Calculated properties

1. cerium tetraboride (CeB4) (P4/mbm): PBE unit-cell edge length a 7.175 Å [experimental value: a = 7.198, c = 4.085 Å (D1_e (ThB4 type))]
2. rock-salt ThN (Fm-3m): PBE unit-cell edge length a 5.176 Å [experimental value: a = 5.16 Å (NaCl type)]
3. cobalt carbonate (CoCO3) (R-3c): r²SCAN+U unit-cell edge length a 4.673 Å, c 14.861 Å [experimental value: a = 4.658, c = 14.958 Å (calcite type (cobalticalcite), 299 K, X-ray diffraction)]
4. tetragonal PTO: LAK unit-cell edge length a 3.850 Å, c 4.748 Å [experimental value: a = 3.902, c = 4.147 Å (tetragonal)]